First-principles data

magnesia in Fm-3m, cubic, Li-on-Mg substitution, charge 0, spin 1/2, about C4v symmetry, nucleus: Mg with 6 O at 2.01 to 2.21 Å, 2.21 Å from the atom with the most spin by HSE06 hybrid DFT (remark: HSE06, which gave the structure, may spread the hole too far; the isotropic part lacks core polarization) => ²⁵Mg A-tensor eigenvalue closest to zero 4.97 MHz, magnesium-25 hyperfine interaction along the principal axis of second-strongest coupling 6.90 MHz, largest-magnitude principal value of the ²⁵Mg hyperfine tensor 6.90 MHz